Calculated properties

(100) Cu₅YBa₂S₆ surface [C2/m, monoclinic], outermost layer Ba, subsurface S, from the bulk band edges by HSE06 hybrid DFT => electron affinity 1.21 eV
RbIn3S5 [P2/m], (101) surface, ending in half a plane of Rb over Rb and S, from the bulk band edges by HSE06 hybrid DFT => electron affinity 2.86 eV